First-principles data

- EuMg5 (P6/mmm): HSE06 hybrid DFT incompressibility 30 GPa
- MgMnF6 (P312): MACE-MPA-0 (machine-learned potential) incompressibility 53 GPa
- ZrTi2Pt2NiGe3 (P1), P1 configuration, 56% heteroatomic pairs: DFT (PBEsol) incompressibility 160 GPa
- InPtSi (Pnma): MACE-MPA-0 (machine-learned potential) incompressibility 108 GPa